First-principles data

At the LDA level, Sb3GaN4 (P3m1) shows a density of states within about 0.2 eV of the Fermi level of 0.337 states/eV per atom.
According to HSE06+BSE, MgSc2O4 (Fd-3m) has a binding energy of the lowest direct exciton of 0.651 eV and a refractive index at 589 nm with excitons of 2.023.
According to r2SCAN+rVV10, YCd2SbO6 (R3) has a hole mass (harmonic mean over directions) of 2.920 m_e.
According to r2SCAN, Heusler Co2MnGa (Fm-3m) (+1% biaxial strain in the (111) plane) has a density of states within about 0.2 eV of the Fermi level of 0.729 states/eV per atom, a mean Fermi velocity of 2.262 10⁵ m/s, a spin polarisation near the Fermi level of 6.44 %, a largest spin moment on one atom of 3.045 μB, an energy relative to the unstrained cell of 3.339 meV/atom and a mean in-plane stress, positive in tension of 4.219 GPa. Measurements on unstrained Co2MnGa (L21, Fm-3m) find an ordered moment of 3 μB (for Mn).